Simulation summary

DFT (r2SCAN) predicts that a sheet of AlCl3 has an E_vac − E_CBM of 2.0 eV. MACE-MPA-0 (machine-learned potential) gives FeCoNi (P2/m) (+1.6% uniaxial strain along [001]) an energy relative to the unstrained structure of 2.535 meV/atom and a uniaxial stress (tension positive) of 4.453 GPa. DFT (PBE) predicts that ordered VW₀.₅Mo₀.₅S₄ (P-6m2) has a net magnetic moment μ of 0.1 μ_B/atom. MACE-MPA-0 (machine-learned potential) gives Pd3Ni3Mn2N2 (P4mm) a lowest ω_opt(Γ) (< 0 if imaginary) of 38.38 cm-1.